Calculations on the reaction Ru(dmpd)* + H* → Ru* + Hdmpd* on Ru(10-11) (Hdmpd: 2,4-dimethyl-1,3-pentadiene, dmpd: 2,4-dimethylpentadienyl) with r2SCAN+rVV10//rev-vdW-DF2 (remark: this method puts whole depositions too far uphill) yield a reaction energy E_rxn, non-interacting separate adsorbates of 0.68 eV.